With HSE, we obtain for monoclinic La$_{4}$GeTeSe$_{2}$ (P2/m, monoclinic) a calculated electronic band gap E$_{g}$ with SOC included of 0.00 eV.
With r²SCAN+U, we obtain for orthorhombic K$_{2}$NiMo$_{2}$O$_{8}$ (Cmce, orthorhombic) a formation energy of -2.00 eV/atom.
With HSE, we obtain for RaNiCm2O5 (Immm) a calculated min. direct gap of 3.77 eV and a calculated electronic band gap E$_{g}$ with SOC included of 3.49 eV.
With r²SCAN+U shifted to the HSE06 gap, we obtain for cubic Rb$_{2}$ZnMnF$_{6}$ (Fm$\bar{3}$m, cubic) a n$_{∞}$ of 1.52, a high-frequency relative permittivity of 2.30, a refractive index at 589 nm of 1.53, an Abbe number V$_{d}$ of 81, a threshold energy for direct absorption of 1 per micrometer of 6.21 eV and a calculated excess of the optical onset over the energy gap of 1.33 eV.
With r²SCAN, we obtain for tetragonal Pd$_{2}$Ag$_{6}$Au (P4$_{2}$/mnm, tetragonal) a formation energy of -0.08 eV/atom.
With r²SCAN+U, we obtain for monoclinic Ce$_{4}$ReBr$_{5}$ (C2/m, monoclinic) a density of electronic states at ε$_{F}$ of 0.34 per eV per atom.
With r²SCAN, we obtain for Ti6IrBi (Pm-3, cubic) (remark: metallic, and in good metals electrons carry most of the heat) a B/G ratio of 2.59, a longitudinal sound velocity v$_{L}$ of 5.00 km s⁻¹, a transverse speed of sound of 2.53 km s⁻¹, an average sound velocity of 2.83 km s⁻¹, a Debye temperature θ$_{D}$ of 328 K and a minimum phonon thermal conductivity of 0.85 W/m·K.
Calculations on Rb2Lu2(Te4O10)(TeO3)2 (P-1) with r²SCAN yield a formation energy of -1.79 eV/atom.
With r²SCAN, we obtain for Y3Mg2Ir3Zn (Amm2) a bare Drude plasma energy of 3.33 eV, a lowest principal unscreened plasma frequency of 3.11 eV, a lowest volume plasmon energy E$_{p}$ of 13.72 eV, a quasi-static Q$_{LSPR}$ (−ε$_{1}$/ε$_{2}$) at 633 nm of 0.12, a solar-weighted absorptance of an optically thick sample of 40 % and a fraction of daylight transmitted by a 10-nm-thick film of 21 %.
With r²SCAN+rVV10, we obtain for monoclinic Sr$_{2}$Pt$_{2}$Bi (C2/c, monoclinic) an average imaginary part of the interband relative permittivity (800–2500 nm) of 18.
With r²SCAN, we obtain for Na3Eu(PO4)2 (C2/m) a minimum P–O interatomic distance of 1.53 Å, a minimum Na–O interatomic distance of 2.25 Å and a minimum Eu–O interatomic distance of 2.37 Å.
Calculations on orthorhombic Ca$_{2}$In$_{3}$ (Fdd2, orthorhombic) with r²SCAN yield a mean atoms-in-molecules (AIM) basin volume for Ca of 16.2 Å³ and a mean atoms-in-molecules (AIM) basin volume for In of 36.4 Å³.
Calculations on orthorhombic LaCe$_{2}$Pd$_{4}$Ge$_{2}$Si$_{2}$ (Immm, orthorhombic) with r²SCAN yield a mean atomic volume of 20.5 Å^3/atom.
With r²SCAN, we obtain for YHfRh2 (P4/mmm) an elastic stiffness C11 of 221 GPa, an elastic stiffness C12 of 119 GPa, an elastic stiffness C13 of 116 GPa, an elastic stiffness C33 of 211 GPa, an elastic stiffness C44 of 45.0 GPa and an elastic stiffness C66 of 20.9 GPa.
Calculations on Ca3BiSb (Pmmn) with r²SCAN+rVV10 yield an EFG tensor eigenvalue V$_{zz}$ for Bi of -21.0 ×10²¹ V/m², an EFG asymmetry parameter η at the Bi site of 0.62, a Bi quadrupolar coupling constant C$_{Q}$ (absolute value) of 215 MHz, a maximum bismuth nuclear quadrupole resonance (NQR) frequency of 34.6 MHz, an EFG tensor eigenvalue V$_{zz}$ for Sb of -4.09 ×10²¹ V/m² and an EFG asymmetry parameter η at the Sb site of 0.09.
With r²SCAN, we obtain for tetragonal LiCaSnN (I4mm, tetragonal) a Ca quadrupolar coupling constant C$_{Q}$ (absolute value) of 6.97 MHz, a maximum calcium nuclear quadrupole resonance (NQR) frequency of 1.49 MHz, an EFG tensor eigenvalue V$_{zz}$ for Sn of -13.2 ×10²¹ V/m², an EFG asymmetry parameter η at the Sn site of 0.00, an EFG tensor eigenvalue V$_{zz}$ for N of 5.62 ×10²¹ V/m² and an EFG asymmetry parameter η at the N site of 0.00.